Calculated properties

## ordered GaSe0.5S0.5 [No. 156]
HSE06+D3(BJ) results
calculated smallest direct gap: 2.204 eV